Calculated properties

Calculations on atomic I_ads on the (100) face of cubic copper (#225) (on unreconstructed stepped (9 -1 1) with 11.4 Å terraces and step edges parallel to [011], one I every 7.6 Å along the step direction) with PBEsol (remark: the same calculation in r2SCAN+rVV10 missed its lab check; the binding is too near zero to tell its sign) yield a step-edge binding energy Eb (most favourable terrace site to most favourable step site, positive for attraction to the step) of 0.04 eV, a change in step energy per unit length on moving I from the terrace to the step of -6 meV/Å, a base-10 logarithm of the occupation of the most favourable step site relative to the most favourable terrace site (dilute Boltzmann approximation, 25 °C) of 0.7, a base-10 logarithm of the occupation of the most favourable step site relative to the most favourable terrace site (dilute Boltzmann approximation, 200 °C) of 0.5 and a base-10 logarithm of the occupation of the most favourable step site relative to the most favourable terrace site (dilute Boltzmann approximation, 400 °C) of 0.3.